DFT results

| crystal | space group | method | remark | formation energy [eV per atom] |
|---|---|---|---|---|
| tetragonal Cl6IrLiTl2 | I4/m | optB88-vdW | doubtful: it includes the strain energy of another functional's geometry | -1.19 |
| trigonal S8SnTa2W | P3m1 | LDA | - | -1.04 |
| Ba3Ti2S7 | I4/mmm | r²SCAN | - | -2.04 |
| rhombohedral Al5AsGaN5 | R3 | r²SCAN+D3(BJ) | doubtful: it includes the strain energy of another functional's geometry | -1.09 |
| orthorhombic Pd2YZr | Amm2 | r²SCAN+SOC | doubtful: it includes the strain energy of another functional's geometry | -0.78 |
| Cu3AlGa2O6 | C2/m | MS-PBEl | - | -1.51 |
| tetragonal AgIrTi4 | P4/mmm | r²SCAN+SOC | - | -0.41 |
| Y4CNS2 | P2/m | vdW-DF | - | -1.90 |
| hexagonal CGeHfZr | P-6m2 | MACE-MPA-0 (machine-learned potential) | - | -0.84 |
| rhombohedral Ba3O9Sc4 | R-3 | r²SCAN+D3(BJ) | doubtful: it includes the strain energy of another functional's geometry | -3.59 |
| tetragonal AgCsPo | P4/nmm | PET-MAD-S 1.6 (machine-learned potential) | - | -0.64 |
| trigonal PtSe3TeTi | P3m1 | rVV10 | - | -0.67 |
| monoclinic CN2TiW2 | Cm | HSE06 | - | -0.80 |
| orthorhombic Ca2O3Sr | Immm | r²SCAN | - | -2.93 |
| A15 Ti3Ir | Pm-3n | r²SCAN+SOC | - | -0.63 |
| rhombohedral ordered BeCd0.5Zn0.5Se2 | R3m | PBEsol | - | -0.63 |
| orthorhombic Ni4SiY | Cmmm | r²SCAN | - | -0.59 |
| tetragonal Cu2GeLaSi | I4mm | PET-OMat-S (machine-learned potential) | - | -0.58 |
| hexagonal AuGa3Sc3Si2 | P-62m | LAK | - | -0.55 |
| tetragonal Au2CuSbSe4 | I-42m | r²SCAN | - | -0.04 |
| cubic AlIr2Ti | Fm-3m | r²SCAN | - | -1.01 |
| monoclinic ordered AgInSe1.5Te0.5 | C2 | HSE06 | - | -0.51 |
| Re2S3Te | Pm | optB88-vdW | doubtful: it includes the strain energy of another functional's geometry | -0.34 |
| Co2NiFe3 | C2/m | PBEsol | - | 0.02 |
| rhombohedral As3Ga4InN2 | R3m | HSE06 | doubtful: it includes the strain energy of another functional's geometry | -0.03 |
| tetragonal ordered CdSn0.5Ge0.5P2 | I-4 | PBEsol | - | -0.09 |
| rhombohedral ordered Ga1.5Al1.5BP4 | R3m | r²SCAN | - | -0.41 |
| orthorhombic Nb2Ta3W | Cmmm | PBEsol | - | -0.03 |
| trigonal Pt3SSe3Te2 | P3m1 | r²SCAN+D3(BJ) | - | -0.40 |
| monoclinic Pt2S2Se2SnTe2 | Cm | LDA | doubtful: it includes the strain energy of another functional's geometry | -0.41 |
| Sn5GeSiC3 | Cm | PET-MAD-S 1.6 (machine-learned potential) | - | 0.68 |
| tetragonal CdKNaTe2 | I-4m2 | PET-OMAD-S (machine-learned potential) | - | -0.74 |